Calculated properties

## FePt2Ga in I4/mmm, neutral Ga-on-Pt antisite, 32-atom cell
DFT (PBEsol) results
density of states within about 0.4 eV of the Fermi level: 0.821 states/eV per atom
spin polarisation near the Fermi level: -66.46 %
net spin moment of the cell: 25.01 μB
largest spin moment on one atom: 2.906 μB

## weberite-type AlZnAg2F7, Hg incorporated on the Ag sublattice (8-fold site), on 1 of 8 sublattice sites
r2SCAN meta-GGA results
substitution energy: 0.9 eV

## GaCoMnNb, (110) slab, roughly 10 angstroms thick
DFT (PBEsol) results
lattice constant a: 4.153 Å
lattice constant b: 5.873 Å
mean distance to the nearest neighbour: 2.482 Å
height between the outermost atoms: 8.537 Å

## Li2BF5 in Fddd, Zn incorporated on the B sublattice, on 1 of 4 sublattice sites
DFT (PBEsol) results
remark: doubtful: it relaxed to a cell whose proportions differ from the given one's by over 8%
net spin moment of the cell: 0.885 μB
largest spin moment on one atom: 0.152 μB

## AlPS2Se2 in P222, neutral S-on-Se antisite, 24-atom cell
DD-r2SCANH results
calculated widest gap near the Fermi level: 3.406 eV
calculated gap between filled and empty levels: 3.406 eV

## SnTaSe2 (11-20) in P63/mmc, slab thickness = 8.5 Å
DFT (PBEsol) results
calculated band gap: 0.0 eV

## PtZrGe in Pnma
WC results
remark: doubtful: it includes the strain energy of another functional's geometry
energy of formation: -1.0 eV/atom

## SnSi4Ge4C in Cm
r2SCAN+SOC results
remark: doubtful: it includes the strain energy of another functional's geometry
energy of mixing from SnSi8C and SnGe8C in the Cm structure: -20.56 meV/atom

## Ti12CO3N2 in Cmm2
MACE-MPA-0 (machine-learned potential) results
highest zone-centre vibration of the computed cell: 596.0 cm⁻¹

## MgHg4Se5 in I-4m2, (100) surface, 4.3 Å film
PET-MAD-S 1.6+D3(BJ) (machine-learned potential) results
surface energy: 0.3 J/m2

## Sr3AgIn, (001) film, about 11 Å thick ({110} on the underlying tetragonal axes), with Sn for the outermost In
HSE06 hybrid DFT results
remark: doubtful
density of states within about 0.2 eV of the Fermi level: 0.574 states/eV per atom

## TiHf3Se4Te4 in P3m1, P incorporated on the Se sublattice (site 3 of 4), on 1 of 12 sublattice sites
r2SCAN+D3(BJ) results
lattice constant a: 3.792 Å
lattice constant c: 25.88 Å
mean distance from the doped site to its 3 nearest neighbours: 2.503 Å
change in volume per atom: -0.738 %

## Zn3HgCd3Te7 in Cm, In incorporated on the Zn sublattice (site 2 of 3), on 1 of 9 sublattice sites
r2SCAN meta-GGA results
calculated widest gap near the Fermi level: 0.884 eV
calculated gap between filled and empty levels: 0.000 eV

## Po in R-3m, (10-10) surface, 6.9 Å film
HSE06 hybrid DFT results
calculated band gap: 0.0 eV
expt.: bulk Po (β, simple rhombohedral, R-3m): band gap 0 eV (metallic, no gap)

## Cd3SSeTe (0 1 0) in Cc, slab thickness = 7.5 Å
EV93 results
calculated band gap: 1.7 eV

## Ga2In6As5Sb3 in Cm
MS0 results
calculated gap between filled and empty levels: 0.000 eV

## Cd5ZnS2SeTe3 in Cm
GW (G0W0@r2SCAN) results
calculated band gap: 1.3 eV

## In6SSe8 in Cm, neutral Se monovacancy (site 3 of 8), supercell size: 45 atoms, reference: pure elements
r2SCAN+D3(BJ) results
remark: doubtful: the cells may differ in a second way, such as a distortion that only some of them made, so their differences needn't come from the stated change
defect formation energy: 1.6 eV

## Sn2Ni2ScLa (10-10) in P-3m1, slab thickness = 3.8 Å
HSE06 hybrid DFT results
remark: doubtful: it includes the strain energy of another functional's geometry
surface energy: 1.6 J/m2

## V3Co5 in Cmmm, neutral Co vacancy (site 1 of 3), 32-atom cell
BEEF-vdW results
density of states within about 0.4 eV of the Fermi level: 1.165 states/eV per atom
net spin moment of the cell: 0.000 μB
largest spin moment on one atom: 0.000 μB

## Sn4In2NiSc2 in Cmmm
DFT (PBEsol) results
density of states within about 0.2 eV of the Fermi level: 0.535 states/eV per atom
shear modulus (Hill average): 38.59 GPa
Young's modulus (Hill average): 98.94 GPa
Poisson's ratio (Hill average): 0.282
longitudinal speed of sound in a polycrystal: 4.174 km/s
transverse speed of sound in a polycrystal: 2.300 km/s

## Nb3HfCa4N8 in R-3m
HSE06 hybrid DFT results
density of states within about 0.4 eV of the Fermi level: 0.232 states/eV per atom
shear modulus (Hill average): 152.1 GPa
Young's modulus (Hill average): 365.1 GPa
elastic constant C11: 423.9 GPa
elastic constant C12: 97.10 GPa
elastic constant C13: 95.55 GPa

## RhFeTi4 (1 0 1) in P4/mmm, slab thickness = 8.6 Å
r2SCAN meta-GGA results
density of states within about 0.2 eV of the Fermi level: 0.787 states/eV per atom

## Cu3Pd, (100) slab, thickness ≈ 7 Å, Zn substituted for the outermost Cu
DFT-LDA results
density of states within about 0.2 eV of the Fermi level: 0.449 states/eV per atom

## Al4YMg (1 0 0) in Immm, slab thickness = 4.5 Å
r2SCAN meta-GGA results
density of states within about 0.2 eV of the Fermi level: 0.612 states/eV per atom

## HgScRbBr6 in P312
HSEsol results
remark: doubtful
hole mass (harmonic mean over directions): 3.201 m_e

## Ta3As in I-4
HSE06 hybrid DFT results
calculated band gap: 0.0 eV

## AlGaInSb3 in P2, Ti incorporated on the In sublattice, on 1 of 4 sublattice sites
PET-OMat-S (machine-learned potential) results
substitution energy: 0.8 eV

## SnTi4C2P in P-6m2, Sc incorporated on the Ti sublattice (site 2 of 2), on 1 of 16 sublattice sites
r2SCAN+SOC results
density of states within about 0.4 eV of the Fermi level: 0.380 states/eV per atom

## Sn2TaS2Se4 in C2/m, 2D sheet, 2 ML
SG4 results
calculated band gap: 0.0 eV

## BaBr2 in P31m, neutral H interstitial, 27-atom cell
r2SCAN meta-GGA results
net spin moment of the cell: 1 μB
largest spin moment on one atom: 0.264 μB

## Ga3NiPt4La2 in C222, Si incorporated on the Ga sublattice (5-fold site), on 1 of 9 sublattice sites
rev-vdW-DF2 results
density of states within about 0.4 eV of the Fermi level: 0.632 states/eV per atom